With DFT-HSE06, we obtain for MgZn4S4Te (Imm2) a volume of 22.2 Å³ per atom.